Simulation summary

Q: What does DFT (r2SCAN) give for SrFe2O6 in P-31m (remark: not the ground state)?
A: The lowest ω_opt(Γ) (< 0 if imaginary) is 124.9 cm-1.